Crystal	Symmetry	Theory	Remark	Enthalpy of mixing ΔH_mix from the Fm-3m end members Cs2RbIrH6 and K2RbIrH6 [meV atom⁻¹]
CsKRbIrH6	F-43m	r²SCAN	doubtful: the cell and its end members may not have kept one structure	8.732